r²SCAN+D3(BJ)+SOC predicts that a 2D slab of indium bismuth sulfide (InBiS) (C2/m, monoclinic) (5-layer slab) has an ionization potential of 4.4 eV.
LDA predicts that a (100)-oriented surface of Ruddlesden-Popper Rb₃Cd₂Cl₇ (film thickness 7.8 Å) has a calculated band gap of 2.6 eV.
r2SCAN predicts that a (100)-oriented surface of intermetallic Y₂Pd₂In (P4/mbm, tetragonal) (film thickness 7.7 Å) has a mean distance to the nearest neighbour of 2.861 Å, a distance between the film's outermost nuclei of 6.088 Å and a shortest distance between two atoms of 2.798 Å.
r2SCAN gives intermetallic CoNi₄ (I4/m, tetragonal) a transverse speed of sound in a polycrystal of 3.296 km/s and an elastic Debye temperature of 499.9 K.
PBEsol predicts that Ca3ZnN (Pm-3m) has an energy of formation of -0.5 eV per atom.
HSE06 gives the (100) surface of Ti2BN (Cmcm) (6.2 Å film) (remark: doubtful: it includes the strain energy of another functional's geometry) a surface energy of 3.2 J/m².
HSE03 predicts that the (100) surface of ZrIrCu (Cmcm) (4.2 Å film) (remark: doubtful: it includes the strain energy of another functional's geometry) has a surface energy of 2.0 J/m².
HSE06 gives Co substituting for Zn in ZnWO4 (P2/c) (1 in 8) a calculated widest gap near the Fermi level of 3.788 eV, a calculated gap between filled and empty levels of 3.788 eV, a net spin moment of the cell of 3 μB and a largest spin moment on one atom of 2.706 μB.